First-principles data

Crystal & Symmetry & Case & Method & Result \\
\hline
TlPrS$_2$ & R-3m & at the lattice parameters of KPrS$_2$ & PBEsol+SOC & net magnetization 0.49 μB/atom \\
Mo2Al3 & I4/mmm & +2.4% biaxial strain in the (001) plane & HISS & calculated energy gap 0.00 eV \\
POCl$_3$ & Pmn2$_1$ & - & rev-vdW-DF2 & median optical excitation energy 9.383 eV \\
Sc$_3$CoAg$_2$ & P4/mmm & (001) in-plane biaxial strain of +2.25%, no out-of-plane cell relaxation & LAK & net magnetization 0.08 μB/atom \\
Ta$_3$NbW$_2$Cu$_2$ & Pmm2 & - & PBEsol & formation energy per atom 0.04 eV per atom \\
SrZrSb$_2$ & R-3m & - & PET-OMAD-S (machine-learned potential) & volume per atom 29.2 Å3/atom \\
W4Mo3 & I4/mmm & - & r2SCAN & volume per atom 15.8 Å3/atom \\
Pb2NiF6 & P-3m1 & on the lattice of Ba2NiF6 & WC & highest spin moment of any atom 1.629 μ_B \\